Simulation summary

Calculations on GdMoO4 [I4_1/amd] with DFT (PBEsol) yield a net magnetization of 1.01 μ_B/atom. Calculations on ZrSi4C5 [R3m] (on the lattice of TiSi4C5) with DFT (PBEsol) (remark: without LO-TO splitting) yield a highest-frequency Γ mode without LO–TO splitting of 965 cm^-1. With r2SCAN meta-GGA, we obtain for CuHfLiS4Zn [P222] (-2% uniaxial strain along [010]) a volume per atom of 20.2 A^3/atom. Calculations on Cr2InMo3V6 [Immm] (at 9 GPa) with r2SCAN meta-GGA yield a density of states within about 0.4 eV of the Fermi energy of 0.739 states/eV per atom. With BEEF-vdW, we obtain for CMo2Zn2 [P6_3/mmc] an enthalpy of formation of 0.04 eV per atom. With r2SCAN meta-GGA, we obtain for CrN4Ti4 [I4/m] a volume per atom of 10.2 A^3/atom. Calculations on AlHfPt2 [Fm-3m] with r2SCAN meta-GGA yield a volume per atom of 16.5 A^3/atom. With TM, we obtain for Mg2N4SiTi [Pmn2_1] a volume per atom of 11.5 A^3/atom.